Simulation summary

crystal  symmetry  method  result
HfRh₄Zn₂Al  No. 123  PBEsol + spin-orbit coupling  resistivity temperature coefficient α at room temperature 0.37 % per K; electrical resistivity at 77 K 1.3 μΩ·cm; 300 K resistivity of a 8 nm line along the most conductive of the three axes 19 μΩ·cm; electronic mean free path λ at room temperature weighted by contribution to the current 28 nm; Drude relaxation time at room temperature 39 fs; carrier thermal conductivity at room temperature according to the Wiedemann–Franz law 87 W m-1 K-1
BaPtAs₂  No. 63  PBEsol + spin-orbit coupling  resistivity temperature coefficient α at room temperature 0.35 % per K; electrical resistivity at 77 K 8.2 μΩ·cm; 300 K resistivity of a 8 nm line along the most conductive of the three axes 41 μΩ·cm; electronic mean free path λ at room temperature weighted by contribution to the current 5.6 nm; Drude relaxation time at room temperature 8.5 fs; carrier thermal conductivity at room temperature according to the Wiedemann–Franz law 17 W m-1 K-1
Y₃Cu₄Si₄  No. 71  r2SCAN meta-GGA  resistivity temperature coefficient α at room temperature 0.38 % per K; electrical resistivity at 77 K 2.7 μΩ·cm; 300 K resistivity of a 8 nm line along the most conductive of the three axes 32 μΩ·cm; electronic mean free path λ at room temperature weighted by contribution to the current 16 nm; Drude relaxation time at room temperature 25 fs; carrier thermal conductivity at room temperature according to the Wiedemann–Franz law 37 W m-1 K-1
ThRhGa  P-62m  r2SCAN meta-GGA  resistivity temperature coefficient α at room temperature 0.35 % per K; electrical resistivity at 77 K 9.7 μΩ·cm; 300 K resistivity of a 8 nm line along the most conductive of the three axes 48 μΩ·cm; electronic mean free path λ at room temperature weighted by contribution to the current 3.8 nm; Drude relaxation time at room temperature 8.9 fs; carrier thermal conductivity at room temperature according to the Wiedemann–Franz law 15 W m-1 K-1
TiW₃  No. 225  PBEsol + spin-orbit coupling  resistivity temperature coefficient α at room temperature 0.38 % per K; electrical resistivity at 77 K 0.94 μΩ·cm; 300 K resistivity of a 8 nm line along the most conductive of the three axes 16 μΩ·cm; electronic mean free path λ at room temperature weighted by contribution to the current 9.6 nm; Drude relaxation time at room temperature 12 fs; carrier thermal conductivity at room temperature according to the Wiedemann–Franz law 98 W m-1 K-1
YMgAg  No. 189  r2SCAN meta-GGA  resistivity temperature coefficient α at room temperature 0.35 % per K; electrical resistivity at 77 K 6.6 μΩ·cm; 300 K resistivity of a 8 nm line along the most conductive of the three axes 28 μΩ·cm; electronic mean free path λ at room temperature weighted by contribution to the current 5.3 nm; Drude relaxation time at room temperature 9.6 fs; carrier thermal conductivity at room temperature according to the Wiedemann–Franz law 21 W m-1 K-1
hcp Al  P63/mmc  r2SCAN meta-GGA  resistivity temperature coefficient α at room temperature 0.39 % per K; electrical resistivity at 77 K 0.26 μΩ·cm; 300 K resistivity of a 8 nm line along the most conductive of the three axes 6.5 μΩ·cm; electronic mean free path λ at room temperature weighted by contribution to the current 22 nm; Drude relaxation time at room temperature 12 fs; carrier thermal conductivity at room temperature according to the Wiedemann–Franz law 300 W m-1 K-1
MgAu₂Ga  No. 194  PBEsol + spin-orbit coupling  resistivity temperature coefficient α at room temperature 0.35 % per K; electrical resistivity at 77 K 1.9 μΩ·cm; 300 K resistivity of a 8 nm line along the most conductive of the three axes 18 μΩ·cm; electronic mean free path λ at room temperature weighted by contribution to the current 16 nm; Drude relaxation time at room temperature 14 fs; carrier thermal conductivity at room temperature according to the Wiedemann–Franz law 80 W m-1 K-1
Ti₃CSe  No. 63  r2SCAN meta-GGA  resistivity temperature coefficient α at room temperature 0.41 % per K; electrical resistivity at 77 K 6.3 μΩ·cm; 300 K resistivity of a 8 nm line along the most conductive of the three axes 70 μΩ·cm; electronic mean free path λ at room temperature weighted by contribution to the current 4.5 nm; Drude relaxation time at room temperature 13 fs; carrier thermal conductivity at room temperature according to the Wiedemann–Franz law 12 W m-1 K-1
Zr₂Sb  No. 139  PBEsol + spin-orbit coupling  resistivity temperature coefficient α at room temperature 0.36 % per K; electrical resistivity at 77 K 8.1 μΩ·cm; 300 K resistivity of a 8 nm line along the most conductive of the three axes 57 μΩ·cm; electronic mean free path λ at room temperature weighted by contribution to the current 3.8 nm; Drude relaxation time at room temperature 7.8 fs; carrier thermal conductivity at room temperature according to the Wiedemann–Franz law 15 W m-1 K-1
Zr₄Al₃  No. 191  r2SCAN meta-GGA  resistivity temperature coefficient α at room temperature 0.37 % per K; electrical resistivity at 77 K 3.0 μΩ·cm; electronic mean free path λ at room temperature weighted by contribution to the current 8.3 nm; Drude relaxation time at room temperature 14 fs; carrier thermal conductivity at room temperature according to the Wiedemann–Franz law 32 W m-1 K-1; Drude plasma energy 3.9 eV
Cr  Pm-3n  r2SCAN meta-GGA  resistivity temperature coefficient α at room temperature 0.41 % per K; electrical resistivity at 77 K 1.5 μΩ·cm; 300 K resistivity of a 8 nm line along the most conductive of the three axes 35 μΩ·cm; electronic mean free path λ at room temperature weighted by contribution to the current 6.6 nm; Drude relaxation time at room temperature 16 fs; carrier thermal conductivity at room temperature according to the Wiedemann–Franz law 34 W m-1 K-1
C15 ScAl₂  No. 227  r2SCAN meta-GGA  resistivity temperature coefficient α at room temperature 0.40 % per K; electrical resistivity at 77 K 1.5 μΩ·cm; 300 K resistivity of a 8 nm line along the most conductive of the three axes 32 μΩ·cm; electronic mean free path λ at room temperature weighted by contribution to the current 9.5 nm; Drude relaxation time at room temperature 17 fs; carrier thermal conductivity at room temperature according to the Wiedemann–Franz law 45 W m-1 K-1
Sr₂Cu₂Zn  No. 71  r2SCAN meta-GGA  resistivity temperature coefficient α at room temperature 0.34 % per K; electrical resistivity at 77 K 5.9 μΩ·cm; 300 K resistivity of a 8 nm line along the most conductive of the three axes 24 μΩ·cm; electronic mean free path λ at room temperature weighted by contribution to the current 6.9 nm; Drude relaxation time at room temperature 11 fs; carrier thermal conductivity at room temperature according to the Wiedemann–Franz law 27 W m-1 K-1
Ta₄CuGe  No. 97  r2SCAN meta-GGA  resistivity temperature coefficient α at room temperature 0.35 % per K; electrical resistivity at 77 K 7.6 μΩ·cm; 300 K resistivity of a 8 nm line along the most conductive of the three axes 33 μΩ·cm; electronic mean free path λ at room temperature weighted by contribution to the current 4.4 nm; Drude relaxation time at room temperature 9.3 fs; carrier thermal conductivity at room temperature according to the Wiedemann–Franz law 17 W m-1 K-1
BaAl₄  No. 139  r2SCAN meta-GGA  resistivity temperature coefficient α at room temperature 0.37 % per K; electrical resistivity at 77 K 3.8 μΩ·cm; 300 K resistivity of a 8 nm line along the most conductive of the three axes 44 μΩ·cm; electronic mean free path λ at room temperature weighted by contribution to the current 11 nm; Drude relaxation time at room temperature 13 fs; carrier thermal conductivity at room temperature according to the Wiedemann–Franz law 30 W m-1 K-1
SrPtSi  No. 198  r2SCAN meta-GGA  resistivity temperature coefficient α at room temperature 0.38 % per K; electrical resistivity at 77 K 3.6 μΩ·cm; 300 K resistivity of a 8 nm line along the most conductive of the three axes 59 μΩ·cm; electronic mean free path λ at room temperature weighted by contribution to the current 18 nm; Drude relaxation time at room temperature 28 fs; carrier thermal conductivity at room temperature according to the Wiedemann–Franz law 32 W m-1 K-1
Ba₂Zn  No. 139  r2SCAN meta-GGA  resistivity temperature coefficient α at room temperature 0.34 % per K; electrical resistivity at 77 K 10 μΩ·cm; 300 K resistivity of a 8 nm line along the most conductive of the three axes 55 μΩ·cm; electronic mean free path λ at room temperature weighted by contribution to the current 4.6 nm; Drude relaxation time at room temperature 8.6 fs; carrier thermal conductivity at room temperature according to the Wiedemann–Franz law 16 W m-1 K-1
LaAuIn  No. 189  PBEsol + spin-orbit coupling  resistivity temperature coefficient α at room temperature 0.34 % per K; electrical resistivity at 77 K 10 μΩ·cm; 300 K resistivity of a 8 nm line along the most conductive of the three axes 38 μΩ·cm; electronic mean free path λ at room temperature weighted by contribution to the current 6.5 nm; Drude relaxation time at room temperature 15 fs; carrier thermal conductivity at room temperature according to the Wiedemann–Franz law 15 W m-1 K-1
Li₂AgPb  No. 216  r2SCAN meta-GGA  resistivity temperature coefficient α at room temperature 0.36 % per K; electrical resistivity at 77 K 2.4 μΩ·cm; 300 K resistivity of a 8 nm line along the most conductive of the three axes 28 μΩ·cm; electronic mean free path λ at room temperature weighted by contribution to the current 11 nm; Drude relaxation time at room temperature 9.6 fs; carrier thermal conductivity at room temperature according to the Wiedemann–Franz law 59 W m-1 K-1
NdPdAs  P63/mmc  r2SCAN meta-GGA  resistivity temperature coefficient α at room temperature 0.35 % per K; electrical resistivity at 77 K 18 μΩ·cm; 300 K resistivity of a 8 nm line along the most conductive of the three axes 120 μΩ·cm; electronic mean free path λ at room temperature weighted by contribution to the current 9.9 nm; Drude relaxation time at room temperature 14 fs; carrier thermal conductivity at room temperature according to the Wiedemann–Franz law 8.2 W m-1 K-1
Ti6CN5  C2/m  r2SCAN meta-GGA  resistivity temperature coefficient α at room temperature 0.46 % per K; electrical resistivity at 77 K 1.2 μΩ·cm; 300 K resistivity of a 8 nm line along the most conductive of the three axes 31 μΩ·cm; electronic mean free path λ at room temperature weighted by contribution to the current 5.3 nm; Drude relaxation time at room temperature 8.5 fs; carrier thermal conductivity at room temperature according to the Wiedemann–Franz law 37 W m-1 K-1
PtSbS  No. 198  r2SCAN meta-GGA  resistivity temperature coefficient α at room temperature 0.36 % per K; electrical resistivity at 77 K 12 μΩ·cm; 300 K resistivity of a 8 nm line along the most conductive of the three axes 130 μΩ·cm; electronic mean free path λ at room temperature weighted by contribution to the current 6.5 nm; Drude relaxation time at room temperature 9.4 fs; carrier thermal conductivity at room temperature according to the Wiedemann–Franz law 9.8 W m-1 K-1
beta-WB  No. 63  r2SCAN meta-GGA  resistivity temperature coefficient α at room temperature 0.40 % per K; electrical resistivity at 77 K 1.7 μΩ·cm; 300 K resistivity of a 8 nm line along the most conductive of the three axes 19 μΩ·cm; electronic mean free path λ at room temperature weighted by contribution to the current 6.2 nm; Drude relaxation time at room temperature 6.8 fs; carrier thermal conductivity at room temperature according to the Wiedemann–Franz law 56 W m-1 K-1
Ca₂CoAl₄Ge₂  No. 139  r2SCAN meta-GGA  resistivity temperature coefficient α at room temperature 0.40 % per K; electrical resistivity at 77 K 3.5 μΩ·cm; 300 K resistivity of a 8 nm line along the most conductive of the three axes 40 μΩ·cm; electronic mean free path λ at room temperature weighted by contribution to the current 9.8 nm; Drude relaxation time at room temperature 16 fs; carrier thermal conductivity at room temperature according to the Wiedemann–Franz law 22 W m-1 K-1
TiPt₈  No. 139  r2SCAN meta-GGA  resistivity temperature coefficient α at room temperature 0.35 % per K; electrical resistivity at 77 K 2.3 μΩ·cm; 300 K resistivity of a 8 nm line along the most conductive of the three axes 21 μΩ·cm; electronic mean free path λ at room temperature weighted by contribution to the current 7.8 nm; Drude relaxation time at room temperature 11 fs; carrier thermal conductivity at room temperature according to the Wiedemann–Franz law 60 W m-1 K-1
Y₂Cu₂In  No. 127  r2SCAN meta-GGA  resistivity temperature coefficient α at room temperature 0.35 % per K; electrical resistivity at 77 K 8.2 μΩ·cm; 300 K resistivity of a 8 nm line along the most conductive of the three axes 34 μΩ·cm; electronic mean free path λ at room temperature weighted by contribution to the current 3.5 nm; Drude relaxation time at room temperature 7.3 fs; carrier thermal conductivity at room temperature according to the Wiedemann–Franz law 17 W m-1 K-1
ScPtIn  No. 189  PBEsol + spin-orbit coupling  resistivity temperature coefficient α at room temperature 0.35 % per K; electrical resistivity at 77 K 12 μΩ·cm; 300 K resistivity of a 8 nm line along the most conductive of the three axes 46 μΩ·cm; electronic mean free path λ at room temperature weighted by contribution to the current 3.5 nm; Drude relaxation time at room temperature 7.3 fs; carrier thermal conductivity at room temperature according to the Wiedemann–Franz law 12 W m-1 K-1
anticotunnite Mg₂Si  -  r2SCAN meta-GGA  resistivity temperature coefficient α at room temperature 0.38 % per K; electrical resistivity at 77 K 8.1 μΩ·cm; 300 K resistivity of a 8 nm line along the most conductive of the three axes 88 μΩ·cm; electronic mean free path λ at room temperature weighted by contribution to the current 11 nm; Drude relaxation time at room temperature 17 fs; carrier thermal conductivity at room temperature according to the Wiedemann–Franz law 12 W m-1 K-1
CaMg2Au4  I4/mmm  r2SCAN meta-GGA  resistivity temperature coefficient α at room temperature 0.35 % per K; electrical resistivity at 77 K 2.3 μΩ·cm; 300 K resistivity of a 8 nm line along the most conductive of the three axes 28 μΩ·cm; electronic mean free path λ at room temperature weighted by contribution to the current 16 nm; Drude relaxation time at room temperature 15 fs; carrier thermal conductivity at room temperature according to the Wiedemann–Franz law 66 W m-1 K-1
La5Sb3Br  P63/mcm  PBEsol + spin-orbit coupling  resistivity temperature coefficient α at room temperature 0.35 % per K; electrical resistivity at 77 K 12 μΩ·cm; 300 K resistivity of a 8 nm line along the most conductive of the three axes 39 μΩ·cm; electronic mean free path λ at room temperature weighted by contribution to the current 5.8 nm; Drude relaxation time at room temperature 15 fs; carrier thermal conductivity at room temperature according to the Wiedemann–Franz law 12 W m-1 K-1
La2Ru5Ga9  I4/mmm  r2SCAN meta-GGA  resistivity temperature coefficient α at room temperature 0.36 % per K; electrical resistivity at 77 K 7.6 μΩ·cm; 300 K resistivity of a 8 nm line along the most conductive of the three axes 85 μΩ·cm; electronic mean free path λ at room temperature weighted by contribution to the current 8.7 nm; Drude relaxation time at room temperature 19 fs; carrier thermal conductivity at room temperature according to the Wiedemann–Franz law 15 W m-1 K-1